{"formula": "Sr2MgCu4Ga3", "sg": "P-4m2, tetragonal", "xc": "r2SCAN", "permittivity at 633 nm (ε1)": -12, "permittivity at 633 nm (ε2)": 12}
{"formula": "NdOs4B4", "sg": "P42/n, tetragonal", "xc": "r2SCAN", "permittivity at 633 nm (ε1)": 16, "permittivity at 633 nm (ε2)": 18}
{"formula": "Ag3Zn5", "sg": "Cmmm, orthorhombic", "xc": "r2SCAN", "permittivity at 633 nm (ε1)": -10, "permittivity at 633 nm (ε2)": 19}
{"formula": "YTiRuSi2", "sg": "I-4m2, tetragonal", "xc": "r2SCAN", "permittivity at 633 nm (ε1)": 5.4, "permittivity at 633 nm (ε2)": 23}
{"formula": "Sc2N", "sg": "R-3m, rhombohedral", "xc": "r2SCAN", "permittivity at 633 nm (ε1)": 0.68, "permittivity at 633 nm (ε2)": 6.4}
{"formula": "Mo2AsP3", "sg": "Cm, monoclinic", "xc": "r2SCAN", "permittivity at 633 nm (ε1)": 20, "permittivity at 633 nm (ε2)": 17}
{"formula": "MnFe2", "sg": "Cmcm, orthorhombic", "xc": "r2SCAN", "permittivity at 633 nm (ε1)": -1.3, "permittivity at 633 nm (ε2)": 18}
{"formula": "CaNiZn11", "sg": "C2/m, monoclinic", "xc": "r2SCAN", "permittivity at 633 nm (ε1)": -7.8, "permittivity at 633 nm (ε2)": 23}
{"formula": "Mg14ZrAl", "sg": "Amm2, orthorhombic", "xc": "r2SCAN", "permittivity at 633 nm (ε1)": -25, "permittivity at 633 nm (ε2)": 20}
{"formula": "YPd2Zn3", "sg": "P6/mmm, hexagonal", "xc": "r2SCAN", "permittivity at 633 nm (ε1)": -11, "permittivity at 633 nm (ε2)": 8.6}
{"formula": "BaFeZnGa2", "sg": "P4/mmm, tetragonal", "xc": "r2SCAN", "permittivity at 633 nm (ε1)": 5.1, "permittivity at 633 nm (ε2)": 23}
{"formula": "SrPdBi3", "sg": "Pmn21, orthorhombic", "xc": "r2SCAN+rVV10", "permittivity at 633 nm (ε1)": -2.0, "permittivity at 633 nm (ε2)": 18}